Crystal	Symmetry	Theory	E_form [eV per atom]
orthorhombic BaF2Fe2O7P2	No. 59	r2SCAN+U	-2.68
tetragonal In3MgSr	No. 119	r²SCAN	-0.44
rhombohedral In2Mg3S6	No. 146	HSE	-1.15
GeSiTe3	P-31m	rev-vdW-DF2	-0.05